Simulation summary

formula; space group; functional; result
Np₂CuLi₃Se₆; C2/m; r2SCAN shifted to the HSE06 gap; "refractive index extrapolated to infinite wavelength 2.86; electronic contribution to the dielectric constant 8.17; refractive index at a wavelength of 589 nm 1.91; long-wavelength Δn 0.380; birefringence at 589 nm 0.913; photon energy hν at the 1 per micron onset of direct absorption 1.58 eV"
SrFe₃P₃O₁₂; Imma; r2SCAN+U shifted to the HSE06 gap; "refractive index extrapolated to infinite wavelength 1.80; electronic contribution to the dielectric constant 3.24; refractive index at a wavelength of 589 nm 1.90; long-wavelength Δn 0.054; birefringence at 589 nm 0.169; photon energy hν at the 1 per micron onset of direct absorption 2.34 eV"
Ba2CeFe2O6; R-3m; r2SCAN+U shifted to the HSE06 gap; "refractive index extrapolated to infinite wavelength 2.08; electronic contribution to the dielectric constant 4.32; refractive index at a wavelength of 589 nm 2.19; long-wavelength Δn 0.121; birefringence at 589 nm 0.165; photon energy hν at the 1 per micron onset of direct absorption 2.89 eV"
FrMnSe₂O₈; C2/m; r2SCAN+U shifted to the HSE06 gap; "refractive index extrapolated to infinite wavelength 1.74; electronic contribution to the dielectric constant 3.03; refractive index at a wavelength of 589 nm 1.78; long-wavelength Δn 0.087; birefringence at 589 nm 0.105; ν_d 24"
MnGeTeO₆; P-31c; r2SCAN+U shifted to the HSE06 gap; "refractive index extrapolated to infinite wavelength 1.91; electronic contribution to the dielectric constant 3.64; refractive index at a wavelength of 589 nm 1.94; long-wavelength Δn 0.068; birefringence at 589 nm 0.070; ν_d 36"
OsLiNaCl₆; P-31c; r2SCAN shifted to the HSE06 gap; "refractive index extrapolated to infinite wavelength 1.99; electronic contribution to the dielectric constant 3.95; refractive index at a wavelength of 589 nm 2.07; long-wavelength Δn 0.083; birefringence at 589 nm 0.455; photon energy hν at the 1 per micron onset of direct absorption 1.61 eV"
Ag2PbF6; P-1; r2SCAN+rVV10 shifted to the HSE06 gap; "refractive index extrapolated to infinite wavelength 2.28; electronic contribution to the dielectric constant 5.19; refractive index at a wavelength of 589 nm 2.99; long-wavelength Δn 1.221; birefringence at 589 nm 2.495; photon energy hν at the 1 per micron onset of direct absorption 2.45 eV"
Cm(CN₂)Cl; P2₁/m; r2SCAN shifted to the HSE06 gap; "refractive index extrapolated to infinite wavelength 2.11; electronic contribution to the dielectric constant 4.46; refractive index at a wavelength of 589 nm 2.16; long-wavelength Δn 0.413; birefringence at 589 nm 0.451; ν_d 33"